Simulation summary

[r2SCANh] Tl2CdAs2Te5 (R3m): magnetic moment = 0.00 μB per atom
[DFT-r2SCAN] LiAlSi (F-43m): magnetic moment = 0.00 μB per atom
[HSE06+D3] SiAsH (Pnma): magnetic moment = 0.00 μB per atom
[DFT-r2SCAN] Rb2ZrV2O8 (P-3): magnetic moment = 0.00 μB per atom
[DFT-HSE06] BaPoO3 (R-3c): magnetic moment = 0.00 μB per atom
[DFT-r2SCAN] Zr4IrCu (I422): magnetic moment = 0.00 μB per atom
[DFT-r2SCAN] NiPdZn2 (P4/mmm): magnetic moment = 0.00 μB per atom
[DFT-PBEsol] Zr6CoAl2 (P-62m): magnetic moment = 0.00 μB per atom
[DFT-r2SCAN] LiTlSb2 (P4/mmm): magnetic moment = 0.00 μB per atom
[DFT-PBE] Y4Ir3 (I-43d): magnetic moment = 0.00 μB per atom
[DFT-r2SCAN] Ti3Fe4Os2Si3 (I4/mmm): magnetic moment = 0.00 μB per atom
[DFT-r2SCAN] KCu2S2 (Imm2): magnetic moment = 0.00 μB per atom
[PBE0] MgZn3Ti2O8 (C2/c): magnetic moment = 0.00 μB per atom
[DFT-r2SCAN] Sn3Sb2Te3 (Amm2): magnetic moment = 0.00 μB per atom
[DFT-r2SCAN] AcCl3 (P63/m): magnetic moment = 0.00 μB per atom
[vdW-DF-cx] InGa3SeS3 (P3m1): magnetic moment = 0.00 μB per atom